[LAK on r²SCAN geometries] amorphous InGaZnO4, In atom (neighbours O at 2.04, 2.11, 2.16, 2.24 and 2.26 Å; H at 2.13 Å; nearest metal Zn at 3.04 Å; 2.13 Å from the defect) at an O vacancy holding two H (charge +1; as two H on metals; the missing O was bonded to 3 In and 1 Zn; nearest metals Zn at 1.7 Å, In at 2.3 Å, In at 2.3 Å, In at 2.5 Å and Zn at 3.0 Å) (remark: a learned potential made the glass; the structure isn't a minimum in HSE06; the isotropic part lacks core polarization; this form is never the stable one in HSE06): isotropic hyperfine interaction with the indium-115 nucleus = 9.5 MHz, ¹¹⁵In hyperfine coupling tensor principal component (smallest in magnitude) = -1.9 MHz, principal hyperfine parameter A_ii of ¹¹⁵In (second largest in magnitude) = -6.4 MHz, A_max(¹¹⁵In) (hyperfine principal value of largest magnitude) = 36.9 MHz
[DD-r²SCAN] α-quartz silica, Ga(Si)–H(i) center, total spin moment of 1 μB in the -1 charge state and 0 μB in the -2 charge state, with a metastable structure in the -1 charge state (remark: one charge is never the lowest (negative U); the pair isn't bound at some charges; one vibration describes it poorly; the carrier moves to other atoms on the way, and a lower barrier may exist; such barriers missed their lab check, and real ones can be far lower): hole capture barrier from Marcus theory (initial charge state -2) = 2.30 eV